First-principles data

| Compound | Space group | Theory | Result |
|---|---|---|---|
| M'-type yttrium tantalate | - | GGA-PBEsol | lowest optical phonon at the zone centre (negative if imaginary) 118.7 cm⁻¹ |
| cubic Hf₃InN | Pm3̄m | HSE | elastic constant C11 112.8 GPa; elastic constant C12 175.0 GPa; elastic constant C44 16.86 GPa |
| Sc2S2O6ClF | Pm | SevenNet-l3i5+D3(BJ) (machine-learned potential) | lowest optical phonon at the zone centre (negative if imaginary) 45.22 cm⁻¹ |
| tetragonal CuAl₂SbSe₂ | I4̄m2 | M05-2X | computed band gap 3.5 eV |